First-principles data

RhIr [No. 166] was studied in r2SCAN, where its incompressibility equals 333 GPa, its shear modulus G equals 202 GPa and its tensile modulus equals 505 GPa. Within r2SCAN, NbP₃O₁₀ [No. 14] is found to have an incompressibility of 35 GPa, a shear modulus G of 23 GPa and a tensile modulus of 57 GPa.